DFT results

formula & symmetry & case & functional & remark & result \\
\hline
Ni2AuInSb & P3m1 & (11-20) surface, 4.2 Å film & DFT-PBEsol & - & surface energy per unit area 1.06 J/m2 \\
ordered In0.125Ga0.625Al0.25P0.25As0.75 & Fmm2, no. 42 & - & DFT-HSE06 & - & computed energy band gap 1.64 eV \\
BaSrPo2 & P4/mmm & - & DFT-PBEsol & - & incompressibility 30 GPa \\
PtSb5Ti10 & I422, no. 97 & Ti(Sb)^× (next to 10 Ti), vs. pure elements, 32 atoms/cell & OFR2 & doubtful: it includes the strain energy of another functional's geometry & formation energy E_f 2.12 eV \\